Simulation summary

With r2SCAN, we obtain for LiTa3Ir4Sb4 (lithium tantalum iridium antimonide) (I-42m, no. 121) a conduction-band effective mass of 0.50 m_0.